First-principles data

amorphous (ZnO)0.663(Ga2O3)0.205(HfO2)0.133 was studied in r2SCAN with HSE06's shift (remark: a learned potential made the glass), where its n(633 nm) equals 1.970. Within r2SCAN with HSE06's shift, amorphous H42B23N23C12 (2.002 g/cm3) (remark: a learned potential made the glass; this method failed a lab check: refractive index) is found to have a n(633 nm) of 2.043. amorphous B54N46 (at.%, 2.927 g/cm3) was studied in r2SCAN with HSE06's shift (remark: a learned potential made the glass; this method failed a lab check: refractive index), where its n(633 nm) equals 2.362. amorphous (ZnO)0.701(GeO2)0.268(In2O3)0.031 was studied in r2SCAN with HSE06's shift (remark: a learned potential made the glass), where its n(633 nm) equals 1.922. amorphous H32N31B22Si15 (1.967 g/cm3) was studied in r2SCAN with HSE06's shift (remark: a learned potential made the glass; this method failed a lab check: refractive index), where its n(633 nm) equals 1.888. amorphous (ZnO)0.733(In2O3)0.111(SiO2)0.156 was studied in r2SCAN with HSE06's shift (remark: a learned potential made the glass), where its n(633 nm) equals 1.959. amorphous Si28C35N37 (at.%, 3.314 g/cm3) was studied in r2SCAN with HSE06's shift (remark: a learned potential made the glass; this method failed a lab check: refractive index), where its n(633 nm) equals 2.418. amorphous Si29B26C21N24 (at.%, 2.525 g/cm3) was studied in r2SCAN with HSE06's shift (remark: a learned potential made the glass; this method failed a lab check: refractive index), where its n(633 nm) equals 2.755.